a 6-atom Ru cluster on monolayer 1T-PtSe2, lowest flat-lying form by r²SCAN+rVV10 (remark: the flat form isn't level) => shortest Ru-Ru distance within the cluster 2.33 Å, shortest distance to a surface Se atom 2.28 Å, net Bader charge on the cluster 0.86 e, net Hirshfeld spin moment on the cluster 2.5 μB, adhesion energy against the free cluster frozen in this shape (positive if bound) 7.34 eV
α-Al2O3 [R-3c, no. 167], C at the Al position, charge +3, C1 but nearly C3 symmetry, local vibrational mode: the 3rd highest of 3, mostly of atoms other than the defect's C by HSE06 at r²SCAN's lattice (remark: its lab check passed, but had no case like this) => harmonic wavenumber 1076 cm-1
SiHCl3 on clean amorphous InGaZnO4, coverage 0.86 per nm², reacted: split into SiHCl2 (on O and Zn) and Cl (on Ga), 1 Si-Cl bond opened by ωB97M-V//r²SCAN+rVV10 (remark: not checked against measurements; one small patch, and a learned potential made the glass; other products may be lower) => reactive adsorption energy from the gas (negative if exothermic) -3.17 eV
reactant complex of the gas-phase oxidative addition Mo(CH2CHCH2)Cp(CO) + Si2H6 → Mo(CH2CHCH2)(SiH3)2Cp(CO), singlet state by ωB97X-D3(BJ) => entropy at 298 K and 1 bar relative to the separated reactants -176.0 J/(mol K), Mo-H distance (additional bond between the two reactants) 1.70 Å, Mo-H Mayer bond order (additional bond between the two reactants) 0.56, C-Si distance (additional bond between the two reactants) 2.57 Å, C-Si Mayer bond order (additional bond between the two reactants) 0.15, total Hirshfeld charge on the first reactant's atoms 0.20 e
amorphous In-Zn oxide (In:Zn = 2:1), O atom (bonded to 3 In; 3.88 Å from the defect) at an O vacancy holding one H (charge -1; as H on metal; the missing O was bonded to 3 In; nearest metals In at 2.0 Å, In at 2.0 Å, In at 2.2 Å, In at 3.3 Å and In at 3.8 Å) by DFT (r2SCAN) (remark: not checked against measurements; a learned potential made the glass; the structure isn't a minimum in HSE06; it may ionize in a larger cell; metals trap two of the electrons, and in HSE06 such forms are almost never as stable as charge +1; includes a lasting rearrangement of the glass; without the cell's charged background, about 0.2 eV higher per unit of positive charge; with the core hole its sign may differ) => initial-state O 1s binding-energy shift (relative to its element's mean in the defect-free film) -0.26 eV, initial-state O 1s binding-energy shift (relative to the same atom without the defect) 0.16 eV
CCHCHCHCHC* → CHCHCHCHC* + C* on Ir(111) by harmonic transition-state theory on optB88-vdW//rev-vdW-DF2 (remark: the same calculation in rev-vdW-DF2 missed its lab check on barriers) => log10 of the forward rate constant in s⁻¹ (200 °C) -4.6, log10 of the forward rate constant in s⁻¹ (300 °C) -1.2, log10 of the forward rate constant in s⁻¹ (400 °C) 1.1, log10 of the backward rate constant in s⁻¹ (300 °C, per site at unit coverages) -0.5
the transition state of the gas-phase protolysis HfCl4 + HI → HfCl3I + HCl, singlet path by ωB97X-D3(BJ) => magnitude of the imaginary frequency 422 cm-1, total Hirshfeld charge on the first reactant's atoms -0.05 e
single Ir adatom on clean NiSi(010) (Pnma setting with b as the shortest axis) by RPBE (remark: the same calculation in r2SCAN+rVV10 missed its lab check on metal adatoms; the adatom is metastable, as it's lower once it enters or rearranges the surface; the thin slab distorts; the surface is metastable, as it has a lower form) => adsorption energy from the free atom (negative if bound) -7.175 eV
the gas-phase reaction TiCl3(dmae) → TiCl3 + dmae, dmae: 2-dimethylaminoethoxo by r²SCAN-D4//PBE0-D3(BJ) (remark: not checked against measurements) => bond dissociation enthalpy at 298 K 416.8 kJ/mol
perovskite compound SrTiO3, (001) film coherently strained to CaRuO3, space group I4cm, pseudocubic axes with a ≤ b by PBEsol on r²SCAN+rVV10 geometries (remark: not checked against measurements) => mean Born effective charge of O along a -3.24 e, mean Born effective charge of O along b -3.24 e, mean Born effective charge of O along c -2.92 e
amorphous TiO2 with 4.1 OH per nm², reaction O-[C4H12NSi]* + Ru(EtCp)2 → O-Ru(EtCp)* + [C4H12NSi]EtCp* (Ru(EtCp)2 = bis(ethylcyclopentadienyl)ruthenium) at a full inhibitor layer of bis(dimethylamino)dimethylsilane (bound by SiMe2(NMe2)2 + H* → SiC4H12N* + C2H7N; 2.0 per nm²), 1.46 nm² cell by r²SCAN+rVV10 (remark: one patch of a glass that a learned potential made) => Bader charge of the reacting O atom at the transition state -1.17 e, Bader charge of the reacting Si atom at the transition state 2.94 e, Bader charge of the reacting Ru atom at the transition state 0.86 e, Bader charge of the reacting C atom at the transition state -0.53 e
AlI3/θ-CuAl2(001) (Al-terminated) by optB88-vdW//rev-vdW-DF2 (remark: the same calculation in rev-vdW-DF2 missed its lab check; some starts fell apart, so it may be short-lived) => adsorption energy (negative if bound) -2.28 eV, formation energy (against Al(s), HI(g) and H2(g)) -5.23 eV